According to r²SCAN, Au_Zr in a-Cu50Zr50 (mean over sites) (remark: not checked against measurements; a learned potential made the glass; only 1 site gave a value) has a substitutional defect formation energy (bulk Au and bulk Zr reservoirs) of -0.44 eV. At the RPBE on r²SCAN geometries level, P on Ta's site in amorphous Ru37Ta37N26 (mean over sites) (remark: not checked against measurements; a learned potential made the glass; only 2 sites gave a value) shows a substitutional defect formation energy (bulk P and bulk Ta reservoirs) of 1.49 eV. According to BEEF-vdW on rescaled rev-vdW-DF2 geometries, a substitutional Ga impurity at a lattice site 4.4 Å beneath the (10-11) surface of Ru (remark: the same calculation in rev-vdW-DF2 missed its lab check on pure metals) has a substitutional incorporation energy (Ga source: gaseous GaH3 minus 3/2 H2, Ru sink: crystalline Ru) of -1.44 eV. At the rev-vdW-DF2 level, Sc substituting for one Co atom at a depth of 2.1 Å in Al/Co-terminated CoAl(110) (remark: this method missed its lab check on pure metals; run without spin, though it may be magnetic) shows a substitution energy ΔE_sub (Sc source: solid Sc, Co sink: bulk ferromagnetic Co) of 0.84 eV and a seg. energy (ref. like site at depth 4.1 Å, negative favors this site) of -1.25 eV. At the rev-vdW-DF2 level, Sb substituted for one Ta atom 0.9 Å beneath the N-terminated (10-11) surface of ε-TaN (Sb relaxes off the site) (remark: this method missed its lab check on pure metals; metastable, as a structure with a displaced host atom lies lower) shows a substitutional incorporation energy (Sb source: gaseous SbH3 minus 3/2 H2, Ta sink: crystalline Ta) of 0.97 eV and a seg. energy (ref. like site at depth 3.3 Å, negative favors this site) of -2.33 eV. At the rev-vdW-DF2 level, silver replacing one ruthenium atom in the topmost atomic plane of the aluminum/ruthenium-terminated (110) surface of RuAl (remark: this method missed its lab check on pure metals) shows a substitution energy E_sub (Ag on the Ru site, elemental solid reference states) of -0.48 eV and a seg. energy (ref. like site at depth 4.2 Å, negative favors this site) of -1.10 eV. At the RPBE on r²SCAN geometries level, Ga_Ta in a-Cu50Ta50 (mean over sites) (remark: not checked against measurements; a learned potential made the glass; only 2 sites gave a value) shows a substitutional defect formation energy (bulk Ga and bulk Ta reservoirs) of -0.20 eV. According to r²SCAN, Au_Pd in a-Pd80Si20 (mean over sites) (remark: not checked against measurements; a learned potential made the glass) has a substitutional defect formation energy (bulk Au and bulk Pd reservoirs) of 0.42 eV. According to r²SCAN+rVV10 on rescaled rev-vdW-DF2 geometries, Ir in place of one Si atom 3.5 Å below the Ni-terminated δ-Ni2Si(100) surface (axes b < a < c) (remark: the same calculation in rev-vdW-DF2 missed its lab check on pure metals; the clean slab may be magnetic) has a substitution energy E_sub (Ir on the Si site, elemental solid reference states) of 2.99 eV. At the RPBE on rescaled rev-vdW-DF2 geometries level, Hf in place of one Si atom 2.6 Å below the Si/Ti-terminated Ti5Si3(0001) surface (remark: the same calculation in rev-vdW-DF2 missed its lab check on pure metals) shows a substitution energy E_sub (Hf on the Si site, elemental solid reference states) of 3.48 eV and a seg. energy (ref. like site at depth 5.1 Å, negative favors this site) of -0.33 eV. At the r²SCAN+rVV10 on rescaled rev-vdW-DF2 geometries level, Cu at one Ti site 0.2 Å deep in the TiN(100) slab (remark: the same calculation in rev-vdW-DF2 missed its lab check on pure metals) shows a substitution energy E_sub (Cu on the Ti site, elemental solid reference states) of 4.25 eV and a seg. energy (ref. like site at depth 4.2 Å, negative favors this site) of -0.37 eV. According to BEEF-vdW on rescaled rev-vdW-DF2 geometries, Ir-doped stepped Mo(321) (one dopant atom on the Mo site 4.0 Å below the surface) (remark: the same calculation in rev-vdW-DF2 missed its lab check on pure metals) has a substitution energy E_sub (Ir on the Mo site, elemental solid reference states) of 0.25 eV. According to rev-vdW-DF2, Ir substituting for one Rh atom at a depth of 4.3 Å in Al/Rh-terminated RhAl(110) (remark: this method missed its lab check on pure metals; run without spin, though it may be magnetic) has a substitution energy E_sub (Ir on the Rh site, elemental solid reference states) of 0.25 eV. According to rev-vdW-DF2, Ir substituting for one Ta atom at a depth of 4.0 Å in Al-terminated Al3Ta(110) (remark: this method missed its lab check on pure metals) has a substitution energy E_sub (Ir on the Ta site, elemental solid reference states) of -0.14 eV. According to rev-vdW-DF2, Ag in place of one Si atom in the top plane of the Mo/Si-terminated tetragonal MoSi2(110) surface (remark: this method missed its lab check on pure metals) has a substitution energy E_sub (Ag on the Si site, elemental solid reference states) of 0.63 eV. At the r²SCAN+rVV10 on rescaled rev-vdW-DF2 geometries level, Rh substituting for one Ti atom at a depth of 4.0 Å in Al-terminated Al3Ti(110) (remark: the same calculation in rev-vdW-DF2 missed its lab check on pure metals) shows a substitution energy E_sub (Rh on the Ti site, elemental solid reference states) of -0.48 eV.